Task: estimate the r2SCAN result for γ-Nb4N3.
Answer: elastic compliance sum S11 + S12 at 0 K 1.53 1/TPa, elastic compliance constant s13 at T = 0 K -0.38 1/TPa and elastic compliance constant s33 at T = 0 K 1.90 1/TPa

Task: estimate the r²SCAN+rVV10 result for tetragonal AlGaSb2 [#115].
Answer: elastic compliance sum S11 + S12 at 0 K 11.1 1/TPa, elastic compliance constant s13 at T = 0 K -5.17 1/TPa and elastic compliance constant s33 at T = 0 K 16.3 1/TPa

Task: estimate the r2SCAN result for hP12-WB2 [P63/mmc].
Answer: elastic compliance sum S11 + S12 at 0 K 1.56 1/TPa, elastic compliance constant s13 at T = 0 K -0.43 1/TPa and elastic compliance constant s33 at T = 0 K 1.67 1/TPa

Task: estimate the r2SCAN result for Sc2AsTe [P63/mmc].
Answer: elastic compliance sum S11 + S12 at 0 K 7.10 1/TPa, elastic compliance constant s13 at T = 0 K -2.66 1/TPa and elastic compliance constant s33 at T = 0 K 9.24 1/TPa

Task: estimate the r2SCAN result for CrB-type scandium monosilicide.
Answer: elastic compliance constant s11 at T = 0 K 6.84 1/TPa, elastic compliance constant s22 at T = 0 K 4.35 1/TPa, elastic compliance constant s33 at T = 0 K 5.55 1/TPa, elastic compliance constant s12 at T = 0 K -0.99 1/TPa, elastic compliance constant s13 at T = 0 K -2.30 1/TPa and elastic compliance constant s23 at T = 0 K -0.28 1/TPa

Q: What does r2SCAN give for tetragonal Cr5B3 [#140]?
A: The elastic compliance sum S11 + S12 at 0 K is 1.61 1/TPa, the elastic compliance constant s13 at T = 0 K is -0.53 1/TPa and the elastic compliance constant s33 at T = 0 K is 2.19 1/TPa.

Q: What does r2SCAN give for rhombohedral WIn6O12 [#148]?
A: The elastic compliance sum S11 + S12 at 0 K is 3.79 1/TPa, the elastic compliance constant s13 at T = 0 K is -1.68 1/TPa and the elastic compliance constant s33 at T = 0 K is 5.01 1/TPa.

Task: estimate the r2SCAN result for CdP2 [Pna21].
Answer: elastic compliance constant s11 at T = 0 K 13.2 1/TPa, elastic compliance constant s22 at T = 0 K 16.4 1/TPa, elastic compliance constant s33 at T = 0 K 16.4 1/TPa, elastic compliance constant s12 at T = 0 K -4.75 1/TPa, elastic compliance constant s13 at T = 0 K -4.11 1/TPa and elastic compliance constant s23 at T = 0 K -5.89 1/TPa

Task: estimate the r²SCAN+rVV10 result for litharge (lead(II) oxide).
Answer: elastic compliance sum S11 + S12 at 0 K 8.51 1/TPa, elastic compliance constant s13 at T = 0 K -6.96 1/TPa and elastic compliance constant s33 at T = 0 K 55.9 1/TPa

Q: What does r2SCAN give for rhombohedral AlZnPSe [#160]?
A: The elastic compliance sum S11 + S12 at 0 K is 6.02 1/TPa, the elastic compliance constant s13 at T = 0 K is -1.61 1/TPa and the elastic compliance constant s33 at T = 0 K is 7.54 1/TPa.

Task: estimate the r²SCAN+rVV10 result for 2H-molybdenum disulfide.
Answer: elastic compliance sum S11 + S12 at 0 K 3.50 1/TPa, elastic compliance constant s13 at T = 0 K -0.74 1/TPa and elastic compliance constant s33 at T = 0 K 21.7 1/TPa

Task: estimate the r2SCAN result for rhombohedral AgInSe2 (silver indium selenide) [#166].
Answer: elastic compliance sum S11 + S12 at 0 K 9.26 1/TPa, elastic compliance constant s13 at T = 0 K -4.81 1/TPa and elastic compliance constant s33 at T = 0 K 16.1 1/TPa

Q: What does r2SCAN give for tetragonal BeCd3S4 [#121]?
A: The elastic compliance sum S11 + S12 at 0 K is 14.5 1/TPa, the elastic compliance constant s13 at T = 0 K is -9.72 1/TPa and the elastic compliance constant s33 at T = 0 K is 24.8 1/TPa.

Task: estimate the r2SCAN result for tetragonal Rh2BaB2 [#139].
Answer: elastic compliance sum S11 + S12 at 0 K 3.21 1/TPa, elastic compliance constant s13 at T = 0 K -0.94 1/TPa and elastic compliance constant s33 at T = 0 K 8.54 1/TPa

Q: What does r²SCAN+U give for rhombohedral Ni5Sr6O15 [#155]?
A: The elastic compliance sum S11 + S12 at 0 K is 4.44 1/TPa, the elastic compliance constant s13 at T = 0 K is -0.97 1/TPa and the elastic compliance constant s33 at T = 0 K is 3.95 1/TPa.

Q: What does r2SCAN give for SrHfO3 [Pnma]?
A: The elastic compliance constant s11 at T = 0 K is 4.34 1/TPa, the elastic compliance constant s22 at T = 0 K is 3.91 1/TPa, the elastic compliance constant s33 at T = 0 K is 4.53 1/TPa, the elastic compliance constant s12 at T = 0 K is -0.78 1/TPa, the elastic compliance constant s13 at T = 0 K is -1.46 1/TPa and the elastic compliance constant s23 at T = 0 K is -1.08 1/TPa.